| compound | symmetry | theory | elastic constant C11 [GPa] | elastic constant C12 [GPa] | elastic constant C13 [GPa] | elastic constant C33 [GPa] | elastic constant C44 [GPa] |
|---|---|---|---|---|---|---|---|
| PtCu2Al3 | P4/mmm | EAM (force field) | 61.76 | 99.08 | 86.13 | 181.8 | 42.83 |